transition-state theory on HSE06-D3(BJ)//r²SCAN+rVV10 predicts that the reaction N-H* + BCl3 → N-BCl2* + HCl (first ligand exchange) on α-cristobalite SiO2(101) with 4.9 NH2 per nm² (1.63 nm² cell) (remark: r2SCAN+rVV10 missed its lab check on barriers; the products lie above the transition state; the surface is metastable, as it has a lower form) has a base-10 logarithm of the forward reaction rate constant (s⁻¹) from the adsorbed complex at 100 °C of 4.1, a base-10 logarithm of the forward reaction rate constant (s⁻¹) from the adsorbed complex at 200 °C of 6.0, a base-10 logarithm of the forward reaction rate constant (s⁻¹) from the adsorbed complex at 300 °C of 7.2 and a base-10 logarithm of the forward reaction rate constant (s⁻¹) from the adsorbed complex at 400 °C of 8.1.